First-principles data

RPBE ΔSCF on r²SCAN+rVV10 geometries run on clean Cu(100) surface, Br atom (bonded to 4 Cu of the surface) of reacted HBr (split into Br (on Cu) and H (on Cu)), coverage 0.99 per nm² (remark: other products may be lower) finished: core-level Br 3d5/2 binding energy (from the Fermi level, calibrated to one measured line) = 69.25 eV
PBEsol ΔSCF on r²SCAN+rVV10 geometries run on bare monoclinic-phase ZrO2 (-111) substrate, Br atom (bonded to O and Zr of the surface) of reacted Br2 (split into Br (on Zr) and Br (on O and Zr)), coverage 0.75 per nm² (remark: its lab check passed, but had no case like this; other products may be lower; less sure, as electrons probably drifted into a level that the hole pulls down) finished: core-level Br 3d5/2 binding energy (from the vacuum level of the adsorbate-free surface, calibrated to one measured line) = 75.67 eV